crystal; symmetry; system; method; remark; enthalpy of formation [eV per atom]; lab value
Hf-Ni-Ru-Zn compound HfNiRu5Zn; Amm2; -; r2SCAN; -; 0.0; -
ZrTa4C3; P63/mmc; -; SOGGA11; -; -0.7; -
Zr-Fe-Rh compound Zr3Fe2Rh; P4/mmm; -; HSE06; doubtful: it includes the strain energy of another functional's geometry; -0.3; -
Mo4Se5Te3; Cm; -; r2SCAN+D3(BJ)-ATM; -; -0.6; -
Li2ZnSiS4; I-4; -; r2SCAN+D4; -; -1.2; -
Pt2PdTe4Se2; Cm; -; HSE06+D3(BJ); -; -0.5; -
Sc-Ir-In compound Sc5Ir4In; P4/mmm; -; PBEsol; -; -0.9; -
Sn3S3Se2Te; Cm; 2D sheet, number of layers: 1; LDA; doubtful: it includes the strain energy of another functional's geometry; -0.3; -
Ga4Se3S2; C2/m; -; MACE-MPA-0 (machine-learned potential); -; -0.5; -
Cd5ZnS5Te; Cm; -; MS1; doubtful: it includes the strain energy of another functional's geometry; -0.6; -
strontium tin oxide Sr2SnO4; P4_2/ncm; -; PBEsol+D3(BJ); doubtful: it includes the strain energy of another functional's geometry; -2.6; -
paramontroseite VO2; -; -; r2SCAN; -; -2.6; VO2 (P21/c): formation enthalpy = -172 kcal/mol (298 K)